First-principles data

strontium peroxide (SrO2) (space group #139), compare: structure / LDA against the same structure relaxed again / relative energy ΔE_LDA with respect to the trial's reported lower-energy structure 16 meV per atom
LaRuSi2 (space group Cmcm), compare: structure / LDA against the same structure relaxed again / relative energy ΔE_LDA with respect to the trial's reported lower-energy structure 11 meV per atom